First-principles data

HSE gives a-La2O3/a-SiO2 interface with a nearby oxygen vacancy (3.3 Å deep in the a-SiO2 layer measured from interface 1, bonded to 2 Si) (remark: one site in one model; a metastable level; this method missed its lab check; includes rebonding) a vertical charge transition level above the VBM of amorphous La2O3 (charge +2 → +1) of 4.05 eV, an ionic relaxation energy in charge state +1 after a vertical transition from charge state +2 of 2.93 eV and a mass-weighted structural difference between the equilibrium geometries in charge states +2 and +1 of 5.5 amu^½ Å. HSE gives a-La2O3/a-HfO2 interface with a nearby oxygen vacancy (4.5 Å deep in the a-La2O3 layer measured from interface 2, bonded to 4 La) (remark: one site in one model; the glass itself may hold the carrier; this method missed its lab check; includes rebonding) a vertical charge transition level above the VBM of amorphous La2O3 (charge +1 → 0) of 4.75 eV, an ionic relaxation energy in charge state 0 after a vertical transition from charge state +1 of 0.72 eV, a vertical charge transition level above the VBM of amorphous La2O3 (charge 0 → +1) of 3.31 eV, an ionic relaxation energy in charge state +1 after a vertical transition from charge state 0 of 0.73 eV and a mass-weighted structural difference between the equilibrium geometries in charge states +1 and 0 of 13.0 amu^½ Å.